SrFeO2 (space group P4/mmm), at the lattice parameters of CaFeO2 / DFT (PBEsol) / net spin moment: 0.76 μB per atom
MoMnCdAl9 (space group P-6m2) / DFT (PBEsol) / net spin moment: 0.09 μB per atom
SnTiFe2H2 (space group Amm2) / DFT (PBE) / net spin moment: 0.39 μB per atom
VSnSe4 (space group P-3m1), at the lattice parameters of VSnS4 / DFT-LDA / net spin moment: 0.09 μB per atom